DFT results

[r2SCAN+SOC] Au4Cu3 in I4/mmm (remark: doubtful: it includes the strain energy of another functional's geometry): formation energy = -0.03 eV/atom
[DFT-HSE06] Cd₆SeTe₅ in P3m1, No. 156, V_Cd× (site 2 of 6), 36-atom cell (remark: doubtful: the moment doesn't fit the electron count, so bands are partly filled on this k-mesh): theoretical widest gap near the Fermi level = 0.824 eV, theoretical gap between filled and empty levels = 0.000 eV, net spin moment of the cell = 0.502 μB, largest spin moment on one atom = 0.103 μB
[DFT-r2SCAN] Cs2CrF6 in Fm-3m, (110) surface, 9.4 Å film (remark: doubtful: the cells may differ in a second way, such as a distortion that only some of them made, so their differences needn't come from the stated change): mean distance to the nearest neighbour = 2.103 Å, shortest distance between two atoms = 1.810 Å
[rev-vdW-DF2] YSc3Al2N6 in C2/m, neutral N vacancy (next to 3 Al, 2 Sc and 1 Y), 36-atom cell, from the pure elements (remark: doubtful: it includes the strain energy of another functional's geometry): formation energy = 3.63 eV